CaSrOBrCl (C2/m), (001) surface by r2SCAN -> E_surf 0.35 J m-2
discandium carbide (Sc2C) (P-3m1), (10-13) surface by PBEsol -> E_surf 1.63 J m-2
B4AsP3 (Pmn21), (120) surface by r2SCAN+rVV10 -> E_surf 1.78 J m-2
zinc orthoborate (Zn3(BO3)2) (Pnnm), (112) surface by r2SCAN -> E_surf 0.69 J m-2
ZnCs4Se3 (P-1), (001) surface by r2SCAN+rVV10 -> E_surf 0.20 J m-2
Zr2S (Pnnm), (010) surface by r2SCAN+rVV10 -> E_surf 1.74 J m-2
RbHf6Si6Sb4Te2 (I4/mmm), (001) surface by r2SCAN+rVV10 -> E_surf 0.40 J m-2
Mo2Tc2C3 (P-6m2), (0001) surface by r2SCAN -> E_surf 3.28 J m-2
Rh4GaGeAs2 (Pm), (10-1) surface by r2SCAN+rVV10 -> E_surf 1.73 J m-2
Cd15Zn16AlPTe31 (P1), (1-10) surface by r2SCAN -> E_surf 0.28 J m-2
Mg3CdO4 (Pmn21), (010) surface by r2SCAN -> E_surf 1.23 J m-2
RaCaTi2O6 (Pm-3m), (100) surface by r2SCAN+rVV10 -> E_surf 1.16 J m-2